Simulation summary

We ran r2SCAN on BiInO$_3$ in Pnma (evaluated at temperature T = 300 K) and found that its median mean free path of heat carriers is 16 nm, its median speed of heat-carrying phonons is 2.2 km/s and its median relaxation time of heat-carrying phonons is 7.4 ps.

When BaInAlTe$_4$ in P4/nbm (evaluated at temperature T = 300 K) is calculated with r²SCAN+rVV10, the median mean free path of heat carriers is 35 nm, the median speed of heat-carrying phonons is 1.4 km/s and the median relaxation time of heat-carrying phonons is 20 ps.